DFT results

SevenNet-0 (machine-learned potential) predicts that Ba₃O₂S [#139] has a lowest optical phonon at the zone centre (negative if imaginary) of -111.0 cm⁻¹. MACE-MPA-0 (machine-learned potential) predicts that Ga₇Te₁₀ [#155] (+2.4% [11̄00] uniaxial strain, lateral dimensions fixed) has an energy relative to the unstrained cell of 1.976 meV/atom and a uniaxial stress, positive in tension of 0.761 GPa. PET-OMAD-S (machine-learned potential) predicts that PtCoGeSi [#6] (-1.5% (100) biaxial strain) has an energy relative to the unstrained cell of 4.831 meV/atom and a mean in-plane stress, positive in tension of -3.802 GPa. GGA-PBE predicts that alpha-cristobalite SiO₂ [#92] has a density of 2.176 g/cm³, a mean distance to the nearest neighbour of 1.626 Å, a lattice constant a of 5.083 Å, a lattice constant c of 7.097 Å and a shortest distance from Si to another atom of 1.626 Å. As measured, it has a density of 2.26 g/cm³ (cristobalite, X-ray density, phase in fly ash sintered at 1200 C, X-ray diffraction) and a = 4.97, c = 6.92 Å (α cristobalite). r²SCAN predicts that Na₄MnFe₃O₈ [#10] has a largest spin moment on one atom of 4.100 μB. MACE-MPA-0 (machine-learned potential) gives YSb₅O₁₂ [#166] a volume of 14.2 Å³/atom. rev-vdW-DF2 gives SbBN₂ [#187] a formation energy of 1.07 eV/atom. GGA-PBEsol predicts that Pb₄SSeTe₂ [#12] has a volume of 30.1 Å³/atom.